Compound & Case & Method & Remark & Result \\
\hline
a free-standing (011) film of 8 cation layers cut from monoclinic (P21/c) ZrO2 & with 5 H2O taken up on each face per 38 Å² cell & r2SCAN+rVV10 & not checked against measurements; some molecules are loosely bound and turn easily; sensitive to the arrangement of H; the k-mesh can miss a band edge & electron affinity (from the bulk band edge, mean of both faces) 1.71 eV \\
free-standing (010) slab of monoclinic (P21/c) HfO$_{2}$ with 5 cation layers & bare & one-shot HSE06 on r2SCAN+rVV10 orbitals and geometries & not checked against measurements; it may have no barrier to the lower form; only metastable; the k-mesh can miss a band edge & electron affinity (from the bulk band edge, face with the higher vacuum level) 3.25 eV; electron affinity (from the bulk band edge, face with the lower vacuum level) 3.18 eV \\
freestanding Hf$_{0.5}$Zr$_{0.5}$O$_{2}$ membrane with (100) faces and 6 cation layers, derived from the antipolar orthorhombic Pbca polymorph & indexed on a 10.0 × 5.2 × 5.1 Å cell, Hf and Zr in alternate planes, with 1 H2O taken up on each face per 27 Å² cell & one-shot HSE06 on r2SCAN+rVV10 orbitals and geometries & not checked against measurements; sensitive to the arrangement of H; the k-mesh can miss a band edge & electron affinity (from the bulk band edge, mean of both faces) 2.02 eV \\